Calculated properties

crystal	symmetry	system	method	Ir–N nearest-neighbour bond length for charge +2 [Å]	off-center displacement of Ir (charge state +2) [Å]	Ir–N nearest-neighbour bond length for charge +1 [Å]	off-center displacement of Ir (charge state +1) [Å]	Ir–N nearest-neighbour bond length for charge 0 [Å]	off-center displacement of Ir (charge state 0) [Å]
GaN (gallium nitride)	-	substitutional iridium impurity at the gallium site (Ir_{Ga})	HSE	1.91	0.08	1.97	0.11	2.03	0.01
AlN (aluminum nitride)	-	substitutional iridium impurity at the aluminum site (Ir_{Al})	HSE	1.91	0.19	1.97	0.21	2.06	0.15
monoclinic Al₇InN₈	Cm, No. 8	substitutional iridium impurity at the aluminum site (Ir_{Al}), an ordered alloy, on the 4b site with 4 N neighbours at a mean 1.90 Å	DD-RSH-CAM	1.91	0.12	1.97	0.09	2.01	0.06